LaSc4Zn5 (space group P4/mmm, No. 123) by DFT-r2SCAN (remark: metallic, and in good metals electrons carry most of the heat) → bulk over shear modulus 1.81, longitudinal sound speed 4.85 km/s, transverse sound speed 2.73 km/s, mean sound speed 3.04 km/s, Debye temperature 335 K, minimum lattice thermal conductivity 0.78 W/(m K)